DFT results

monoclinic Ag2CO3, platinum on the silver site, 1 in 12 | TPSS | cell spin magnetic moment: 1 μ_B | maximum atom-resolved spin moment: 0.332 μ_B
YPd3Se4 [Pm-3n, no. 223], neutral oxygen interstitial, 32-atom cell | PBEsol (remark: doubtful) | cell spin magnetic moment: 0.367 μ_B | maximum atom-resolved spin moment: 0.246 μ_B
CsCaP [P4/nmm], neutral P vacancy, 48-atom cell | BEEF-vdW (remark: doubtful: the moment doesn't fit the electron count, so bands are partly filled on this k-mesh) | cell spin magnetic moment: 0.748 μ_B | maximum atom-resolved spin moment: 0.028 μ_B
wolframite-type MgWO4 [P2/c], Re substituting for W, 1 in 4 | rev-vdW-DF2 | cell spin magnetic moment: 1 μ_B
Ba3FeO4 [R-3c, no. 167], copper on the iron site, 1 in 4 | PBEsol | cell spin magnetic moment: 11 μ_B | maximum atom-resolved spin moment: 2.835 μ_B
UTi2O6 [C2/m], Bi substituting for Ti, 1 in 8 | PBEsol | cell spin magnetic moment: 7 μ_B | maximum atom-resolved spin moment: 1.314 μ_B
ScCd3InO6 [R3m, no. 160], gold on the cadmium site (site 2 of 3), 1 in 12 | SCAN+rVV10 | cell spin magnetic moment: 1.001 μ_B | maximum atom-resolved spin moment: 0.345 μ_B
As2O3, germanium on the arsenic site (site 2 of 2) in a sheet, 1 in 8 | HLE17 | cell spin magnetic moment: 1 μ_B | maximum atom-resolved spin moment: 0.360 μ_B
Rb2Si2Se5 [C2/c, no. 15], bromine on the selenium site (site 2 of 6), 1 in 20 | PBEsol+D3(BJ) | cell spin magnetic moment: 1 μ_B | maximum atom-resolved spin moment: 0.204 μ_B
InGa3PAs3 [R3m], Cd substituting for In, 1 in 4 | PBEsol (remark: doubtful: the moment doesn't fit the electron count, so bands are partly filled on this k-mesh) | cell spin magnetic moment: 0.554 μ_B | maximum atom-resolved spin moment: 0.076 μ_B
LaVO4 [I4_1/a, no. 88], neutral lanthanum vacancy, 48-atom cell | r²SCAN+D3(BJ) | cell spin magnetic moment: 3 μ_B | maximum atom-resolved spin moment: 0.559 μ_B
Cs2KRhF6 [Fm-3m, no. 225], neutral cesium vacancy, 40-atom cell | HSE06 | cell spin magnetic moment: 1 μ_B